Relaxed structures from a DFT study of Si on Ga's site at the Ga core of the perfect 60° dislocation in GaAs (F-43m)

They can include metastable forms and reference structures, such as a clean host or a free molecule. Learned potentials proposed many of the starting structures, and made any amorphous part.

The defect in the dipole's cell (As288Ga287Si, charge -1), relaxed in r2SCAN:
576
Lattice="18.9511 -19.7375 -0.8986 22.6495 19.7375 0.508 0 0 16.0337" pbc="T T T"
As 24.817 -0.428 -0.232
As 23.018 -3.707 0.006
Ga 18.336 -2.882 -0.004
Ga 25.325 -2.867 0.005
Ga 23.184 -6.17 0.138
As 16.099 -3.759 0.085
As 20.646 -16.858 0.208
Ga 23.026 -16.026 0.206
As 23.191 -13.559 0.234
As 25.607 -10.277 0.229
Ga 20.931 -9.45 0.22
As 20.876 -6.99 0.16
As 27.958 -6.921 0.203
Ga 16.265 -6.199 0.222
As 30.346 -3.438 0.174
Ga 16.137 -16.03 0.265
As 16.282 -13.577 0.326
Ga 25.555 -12.767 0.252
Ga 18.587 -12.736 0.264
As 18.626 -10.282 0.265
Ga 27.953 -9.438 0.271
Ga 30.3 -5.988 0.28
Ga 14.061 -9.493 0.386
As 14.007 -7.069 0.389
Ga 11.646 -3.02 0.415
As 11.139 -0.647 0.384
As 11.769 -10.308 0.513
Ga 32.879 -2.752 0.489
Ga 9.474 -6.369 0.623
As 7.162 -7.05 0.729
As 9.472 -3.988 0.746
As 40.442 -0.436 0.659
As 33.547 -0.333 0.713
Ga 35.945 0.427 0.668
As 36.481 2.858 0.834
Ga 5.169 -2.856 0.879
Ga 1.206 0.444 1.046
Si 32.112 3.957 1.027
Ga 34.46 7.022 0.961
As 5.71 -0.441 1.073
Ga 8.134 0.331 1.068
As 8.822 2.741 1.137
As 32.125 6.298 1.069
As 29.929 3.142 1.171
Ga 29.809 10.281 1.169
Ga 11.359 3.45 1.272
As 11.316 6 1.253
Ga 13.651 6.924 1.334
Ga 27.545 7.096 1.261
As 13.658 9.443 1.279
As 27.515 9.51 1.27
Ga 25.327 13.596 1.346
Ga 25.45 3.745 1.414
As 18.405 6.151 1.412
As 25.307 6.191 1.359
Ga 20.709 6.983 1.409
As 20.668 9.444 1.381
Ga 16.001 10.271 1.353
Ga 22.97 10.285 1.357
As 23.026 12.741 1.384
As 16.064 12.758 1.355
Ga 18.422 13.555 1.399
As 25.502 16.045 1.423
As 14.446 -0.545 1.547
As 16.256 2.833 1.468
As 23.215 2.861 1.508
Ga 18.558 3.685 1.496
As 18.628 16.019 1.456
Ga 20.998 16.866 1.468
As 21.361 -0.441 1.748
Ga 16.675 0.385 1.67
Ga 23.616 0.42 1.732
As 28.278 -0.338 1.768
As 19.521 -3.716 2.022
Ga 21.798 -2.881 1.981
Ga 30.303 0.868 1.996
As 26.612 -3.645 2.052
Ga 14.934 -2.929 2.071
Ga 28.965 -2.755 2.112
Ga 19.539 -16.021 2.222
Ga 22.043 -12.733 2.24
As 22.095 -10.267 2.226
Ga 24.427 -9.451 2.223
As 17.421 -7.012 2.226
As 24.393 -6.974 2.158
Ga 19.701 -6.17 2.156
Ga 26.721 -6.128 2.183
As 17.203 -16.882 2.258
As 19.712 -13.562 2.261
Ga 15.192 -12.724 2.345
As 29.12 -10.319 2.294
Ga 17.486 -9.457 2.274
As 31.478 -6.888 2.313
As 15.199 -10.293 2.375
Ga 12.871 -6.267 2.411
As 12.751 -3.855 2.398
Ga 10.64 -9.523 2.543
Ga 33.854 -6.122 2.455
As 34.024 -3.641 2.502
As 10.614 -7.126 2.598
Ga 36.457 -2.868 2.566
As 36.999 -0.438 2.667
Ga 39.368 0.419 2.671
Ga 32.576 0.697 2.736
Ga 6.073 -6.206 2.758
Ga 8.461 -3.094 2.793
Ga 35.471 3.798 2.838
As 6.159 -3.776 2.857
As 33.149 3.097 2.938
As 2.276 -0.412 3.046
As 35.546 6.215 2.95
As 9.049 -0.728 3.095
Ga 4.652 0.437 3.076
As 5.205 2.863 3.107
Ga 7.653 3.619 3.138
Ga 30.975 7.103 3.119
As 30.969 9.505 3.141
Ga 28.769 3.934 3.216
As 7.761 6.11 3.162
Ga 10.141 6.891 3.237
As 12.672 2.704 3.313
As 28.695 6.334 3.252
Ga 12.489 10.322 3.264
Ga 26.386 10.317 3.291
As 26.423 12.75 3.334
Ga 13.149 0.236 3.431
As 26.613 2.913 3.413
Ga 14.991 3.636 3.43
As 14.879 6.12 3.361
As 21.881 6.16 3.418
Ga 17.206 6.966 3.404
Ga 24.157 7.011 3.369
As 17.18 9.442 3.366
As 24.11 9.46 3.354
Ga 19.507 10.264 3.386
As 19.572 12.729 3.401
Ga 21.898 13.567 3.399
Ga 24.432 16.894 3.443
As 19.77 2.857 3.524
Ga 22.044 3.703 3.498
As 22.099 16.025 3.462
As 17.899 -0.446 3.72
Ga 20.159 0.41 3.713
Ga 27.048 0.49 3.728
As 24.818 -0.428 3.776
As 23.018 -3.707 4.014
Ga 18.338 -2.879 4.004
Ga 25.325 -2.867 4.014
Ga 23.184 -6.17 4.146
As 16.101 -3.753 4.093
As 20.645 -16.859 4.218
Ga 23.025 -16.026 4.216
As 23.19 -13.56 4.243
As 25.608 -10.277 4.237
Ga 20.929 -9.451 4.228
As 20.875 -6.991 4.168
As 27.959 -6.92 4.211
Ga 16.269 -6.192 4.231
As 30.346 -3.433 4.183
Ga 16.11 -16.031 4.267
As 16.277 -13.579 4.335
Ga 25.555 -12.766 4.261
Ga 18.583 -12.738 4.273
As 18.624 -10.283 4.273
Ga 27.954 -9.437 4.279
Ga 30.301 -5.985 4.287
Ga 14.071 -9.477 4.396
As 14.013 -7.057 4.398
Ga 11.646 -3.02 4.423
As 11.139 -0.647 4.392
As 11.787 -10.287 4.523
Ga 32.877 -2.728 4.494
Ga 9.475 -6.37 4.631
As 7.164 -7.056 4.733
As 40.438 -0.434 4.67
As 33.533 -0.299 4.716
Ga 35.935 0.437 4.676
As 9.472 -3.989 4.753
As 36.443 2.868 4.833
Ga 5.17 -2.855 4.888
Ga 32.108 3.98 5.031
Ga 34.447 7.047 4.978
As 5.711 -0.441 5.082
Ga 8.134 0.331 5.077
Ga 1.203 0.444 5.056
As 8.822 2.742 5.146
As 32.132 6.365 5.086
As 29.887 3.112 5.188
Ga 29.814 10.273 5.176
Ga 11.359 3.45 5.281
As 11.316 6.001 5.262
Ga 13.652 6.924 5.343
Ga 27.548 7.092 5.281
As 13.658 9.444 5.288
As 27.517 9.507 5.279
Ga 25.458 3.742 5.419
As 18.406 6.151 5.421
As 25.309 6.189 5.368
Ga 20.71 6.983 5.418
As 20.669 9.444 5.39
Ga 16.001 10.272 5.362
Ga 22.97 10.285 5.367
As 23.026 12.741 5.393
As 16.064 12.76 5.365
Ga 18.423 13.557 5.408
Ga 25.327 13.596 5.356
As 25.502 16.046 5.432
As 16.256 2.834 5.477
As 23.22 2.861 5.513
Ga 18.558 3.686 5.505
As 18.626 16.021 5.466
Ga 20.997 16.867 5.477
As 14.447 -0.543 5.555
Ga 16.676 0.387 5.678
Ga 23.618 0.419 5.74
As 21.362 -0.44 5.757
As 28.27 -0.36 5.779
As 19.521 -3.716 6.03
Ga 21.798 -2.881 5.989
Ga 30.288 0.863 5.997
As 26.606 -3.656 6.061
Ga 14.934 -2.927 6.08
Ga 28.955 -2.766 6.121
Ga 19.528 -16.022 6.226
Ga 22.04 -12.734 6.248
As 22.093 -10.269 6.234
Ga 24.424 -9.454 6.231
As 17.422 -7.012 6.235
As 24.39 -6.979 6.166
Ga 19.701 -6.17 6.165
Ga 26.717 -6.135 6.191
As 17.188 -16.879 6.261
As 19.709 -13.563 6.269
As 29.12 -10.318 6.302
Ga 17.485 -9.457 6.283
As 31.478 -6.885 6.321
Ga 15.181 -12.728 6.354
As 15.2 -10.294 6.384
Ga 12.872 -6.263 6.42
As 12.752 -3.851 6.407
Ga 33.852 -6.113 6.461
As 34.019 -3.628 6.508
Ga 10.639 -9.518 6.552
As 10.615 -7.121 6.608
Ga 36.453 -2.86 6.575
As 36.987 -0.43 6.677
Ga 39.359 0.421 6.681
Ga 6.074 -6.209 6.764
Ga 8.463 -3.094 6.801
Ga 32.564 0.713 6.764
As 6.161 -3.778 6.864
Ga 35.454 3.783 6.871
As 33.165 3.074 6.984
As 35.54 6.207 6.955
As 9.05 -0.728 7.103
As 2.275 -0.412 7.055
Ga 4.651 0.436 7.086
As 5.203 2.862 7.116
Ga 7.652 3.619 7.147
Ga 30.985 7.12 7.116
Ga 28.761 3.913 7.208
As 7.761 6.11 7.17
Ga 10.14 6.892 7.245
As 30.965 9.52 7.161
As 12.673 2.705 7.322
As 28.708 6.322 7.259
Ga 12.489 10.324 7.272
Ga 26.389 10.316 7.3
As 26.424 12.749 7.342
Ga 13.149 0.237 7.439
As 26.6 2.912 7.432
Ga 14.992 3.636 7.439
As 14.88 6.121 7.37
As 21.882 6.16 7.426
Ga 17.206 6.967 7.412
Ga 24.158 7.009 7.378
As 17.18 9.444 7.375
As 24.112 9.458 7.362
Ga 19.507 10.265 7.394
As 19.572 12.731 7.41
Ga 21.898 13.568 7.407
As 19.771 2.857 7.532
Ga 22.046 3.703 7.504
As 22.098 16.026 7.471
Ga 24.431 16.894 7.452
As 17.899 -0.446 7.729
Ga 20.159 0.41 7.721
Ga 27.047 0.491 7.734
As 24.818 -0.431 7.785
As 23.017 -3.709 8.022
Ga 18.338 -2.879 8.013
Ga 25.323 -2.869 8.022
As 16.102 -3.753 8.101
As 20.635 -16.857 8.225
Ga 23.019 -16.026 8.223
As 25.606 -10.278 8.245
Ga 20.929 -9.452 8.237
As 20.875 -6.992 8.177
As 27.958 -6.922 8.22
Ga 16.269 -6.192 8.239
Ga 23.183 -6.172 8.155
As 30.342 -3.437 8.193
Ga 16.116 -16.033 8.284
As 16.276 -13.579 8.343
As 23.189 -13.56 8.251
Ga 25.554 -12.767 8.269
Ga 18.581 -12.738 8.281
As 18.624 -10.283 8.282
Ga 27.953 -9.439 8.287
Ga 30.3 -5.986 8.296
Ga 14.07 -9.478 8.403
As 14.013 -7.057 8.406
Ga 11.646 -3.018 8.432
As 11.14 -0.644 8.401
As 11.786 -10.289 8.53
Ga 32.875 -2.734 8.51
Ga 9.475 -6.367 8.64
As 7.162 -7.047 8.746
As 40.434 -0.432 8.677
As 33.517 -0.312 8.735
Ga 35.92 0.439 8.691
As 9.472 -3.986 8.763
Ga 5.171 -2.859 8.896
As 36.459 2.866 8.854
Ga 32.126 3.962 9.036
Ga 34.442 7.043 8.98
As 5.712 -0.444 9.09
Ga 8.136 0.33 9.085
Ga 1.2 0.445 9.064
As 32.13 6.354 9.086
As 8.822 2.741 9.154
As 29.893 3.111 9.191
Ga 29.811 10.285 9.188
Ga 11.36 3.45 9.289
As 11.316 6.001 9.27
Ga 27.554 7.087 9.278
As 13.658 9.445 9.296
As 27.519 9.505 9.287
Ga 25.449 3.741 9.431
As 18.406 6.151 9.429
As 25.311 6.189 9.376
Ga 13.652 6.925 9.351
Ga 20.711 6.982 9.426
As 20.67 9.444 9.398
Ga 16 10.276 9.369
Ga 22.972 10.284 9.374
As 23.028 12.74 9.401
As 16.062 12.765 9.371
Ga 18.421 13.561 9.416
Ga 25.329 13.596 9.363
As 25.503 16.045 9.44
As 16.259 2.834 9.485
As 23.213 2.86 9.525
Ga 18.562 3.685 9.514
As 18.623 16.025 9.474
Ga 20.994 16.869 9.485
As 14.447 -0.543 9.564
Ga 16.676 0.387 9.687
Ga 23.616 0.418 9.747
As 21.361 -0.442 9.765
As 28.272 -0.359 9.788
As 19.521 -3.716 10.038
Ga 21.797 -2.882 9.998
Ga 30.28 0.876 10.042
As 26.605 -3.657 10.069
Ga 14.935 -2.927 10.088
Ga 28.953 -2.766 10.131
Ga 19.527 -16.022 10.241
As 22.092 -10.27 10.243
Ga 24.424 -9.454 10.24
As 17.421 -7.013 10.243
As 24.389 -6.979 10.175
Ga 19.7 -6.17 10.173
Ga 26.716 -6.136 10.2
As 17.186 -16.879 10.28
As 19.708 -13.564 10.278
Ga 22.04 -12.735 10.256
As 29.12 -10.319 10.311
Ga 17.485 -9.458 10.291
As 31.477 -6.886 10.33
Ga 15.181 -12.728 10.361
As 15.2 -10.294 10.391
Ga 12.872 -6.263 10.428
As 12.752 -3.852 10.415
Ga 33.852 -6.115 10.473
As 34.018 -3.631 10.522
Ga 10.639 -9.519 10.555
As 10.615 -7.122 10.616
Ga 36.451 -2.861 10.585
As 36.983 -0.43 10.687
Ga 39.356 0.421 10.69
Ga 6.075 -6.21 10.779
Ga 8.462 -3.095 10.81
Ga 32.563 0.711 10.788
As 6.161 -3.779 10.876
Ga 35.453 3.783 10.881
As 33.164 3.074 11.018
As 35.54 6.207 10.959
As 9.05 -0.729 11.112
As 2.276 -0.412 11.06
Ga 4.652 0.436 11.091
As 5.203 2.863 11.121
Ga 30.986 7.118 11.107
Ga 7.652 3.619 11.153
Ga 28.76 3.913 11.2
As 7.761 6.11 11.178
As 30.966 9.518 11.168
As 12.673 2.704 11.33
As 28.709 6.322 11.264
Ga 10.141 6.891 11.253
Ga 12.489 10.323 11.28
Ga 26.389 10.316 11.305
Ga 13.149 0.236 11.448
As 26.6 2.912 11.44
Ga 14.992 3.636 11.447
As 14.88 6.121 11.378
As 21.882 6.159 11.435
Ga 17.206 6.966 11.419
Ga 24.159 7.008 11.384
As 17.18 9.443 11.381
As 24.112 9.458 11.371
Ga 19.507 10.265 11.401
As 19.572 12.73 11.416
As 26.424 12.749 11.351
Ga 21.898 13.568 11.414
As 19.773 2.857 11.544
Ga 22.049 3.703 11.518
As 22.099 16.025 11.477
Ga 24.432 16.894 11.459
As 17.899 -0.446 11.737
Ga 20.159 0.41 11.73
Ga 27.043 0.49 11.739
As 24.816 -0.432 11.793
As 23.016 -3.71 12.031
Ga 18.338 -2.879 12.021
Ga 25.322 -2.871 12.03
As 16.102 -3.753 12.11
As 20.645 -16.859 12.231
Ga 23.025 -16.026 12.23
Ga 20.929 -9.452 12.246
As 20.874 -6.992 12.185
As 27.957 -6.922 12.229
Ga 16.269 -6.193 12.247
Ga 23.182 -6.172 12.163
As 30.343 -3.438 12.2
Ga 16.107 -16.032 12.302
As 23.19 -13.56 12.259
Ga 25.555 -12.767 12.277
Ga 18.582 -12.738 12.29
As 18.623 -10.284 12.291
As 25.607 -10.278 12.254
Ga 27.953 -9.439 12.296
Ga 30.3 -5.988 12.305
As 16.277 -13.579 12.35
Ga 14.071 -9.478 12.409
As 14.013 -7.058 12.414
Ga 11.646 -3.02 12.441
As 11.14 -0.647 12.41
As 11.786 -10.288 12.536
Ga 32.874 -2.731 12.524
Ga 9.475 -6.37 12.648
As 40.439 -0.435 12.681
Ga 35.923 0.438 12.704
As 7.165 -7.058 12.759
As 9.472 -3.989 12.772
As 33.52 -0.301 12.762
Ga 5.17 -2.856 12.904
As 36.439 2.869 12.877
Ga 32.109 3.974 13.046
Ga 34.445 7.046 12.98
As 5.711 -0.441 13.098
Ga 8.134 0.331 13.093
Ga 1.204 0.443 13.07
As 32.132 6.36 13.086
As 8.822 2.742 13.162
As 29.885 3.11 13.195
Ga 29.816 10.27 13.201
Ga 11.359 3.45 13.297
As 11.316 6.001 13.278
Ga 27.549 7.092 13.275
As 13.658 9.444 13.304
As 27.518 9.507 13.295
Ga 25.464 3.742 13.445
As 18.405 6.151 13.437
As 25.311 6.189 13.385
Ga 13.651 6.924 13.359
Ga 20.71 6.983 13.434
As 20.668 9.444 13.405
Ga 16.001 10.271 13.376
Ga 22.97 10.285 13.381
As 23.026 12.741 13.409
As 16.064 12.758 13.379
Ga 18.422 13.557 13.423
Ga 25.327 13.596 13.371
As 25.503 16.045 13.448
As 16.256 2.833 13.493
As 23.225 2.862 13.539
Ga 18.558 3.685 13.521
As 18.627 16.02 13.479
Ga 20.997 16.866 13.492
As 14.446 -0.545 13.573
Ga 16.676 0.385 13.695
As 21.362 -0.44 13.773
As 28.266 -0.365 13.793
Ga 23.617 0.419 13.756
As 19.521 -3.716 14.047
Ga 21.798 -2.881 14.007
Ga 30.269 0.872 14.036
As 26.605 -3.657 14.077
Ga 14.934 -2.929 14.097
Ga 28.955 -2.771 14.137
Ga 19.539 -16.021 14.244
Ga 24.425 -9.454 14.248
As 24.389 -6.979 14.183
Ga 19.701 -6.17 14.182
Ga 26.716 -6.136 14.208
As 17.204 -16.882 14.28
As 19.712 -13.563 14.286
Ga 22.042 -12.734 14.264
As 22.094 -10.269 14.251
As 29.119 -10.319 14.319
Ga 17.485 -9.457 14.3
As 17.421 -7.013 14.252
As 31.477 -6.888 14.338
Ga 15.192 -12.725 14.369
As 15.198 -10.294 14.399
Ga 12.871 -6.266 14.437
As 12.751 -3.855 14.424
Ga 33.854 -6.124 14.479
As 34.026 -3.643 14.524
Ga 10.64 -9.522 14.562
As 10.614 -7.125 14.625
Ga 36.458 -2.868 14.591
As 37.001 -0.439 14.688
Ga 39.369 0.418 14.696
Ga 6.073 -6.207 14.783
Ga 8.461 -3.094 14.818
Ga 32.532 0.696 14.819
As 6.159 -3.776 14.883
Ga 35.458 3.798 14.914
As 35.544 6.215 14.963
As 9.049 -0.728 15.12
As 2.276 -0.412 15.069
Ga 4.652 0.437 15.101
As 5.205 2.863 15.131
As 33.133 3.097 15.071
Ga 30.981 7.098 15.105
Ga 7.653 3.619 15.163
Ga 28.775 3.936 15.198
As 7.761 6.11 15.187
As 30.972 9.501 15.188
As 12.672 2.704 15.339
As 28.699 6.336 15.272
Ga 10.141 6.891 15.262
Ga 12.489 10.322 15.289
Ga 26.386 10.316 15.313
As 14.879 6.12 15.386
As 21.881 6.16 15.443
Ga 17.206 6.966 15.428
Ga 24.157 7.011 15.391
As 17.18 9.442 15.39
As 24.109 9.46 15.378
Ga 19.507 10.264 15.41
As 19.571 12.729 15.425
As 26.423 12.75 15.359
Ga 21.898 13.567 15.423
Ga 13.149 0.236 15.456
As 19.769 2.856 15.55
As 26.623 2.916 15.462
Ga 14.991 3.636 15.455
Ga 22.043 3.702 15.523
As 22.099 16.025 15.486
Ga 24.432 16.894 15.468
As 17.897 -0.448 15.746
Ga 20.158 0.408 15.738
Ga 27.046 0.491 15.747
